DFT results

| crystal | system | theory | remark | E$_a$ of the reverse step, with the products adsorbed apart as the reference [eV] |
|---|---|---|---|---|
| ALD surface step H$_2$* + F* → HF* + H* on Mo(110) with 10.7 nm⁻² of preadsorbed F | slab area 1.12 × 10⁻¹⁴ cm² per cell | RPBE//rev-vdW-DF2 | an adsorbed state may be short-lived; the layer has a lower arrangement that the search missed | 0.83 |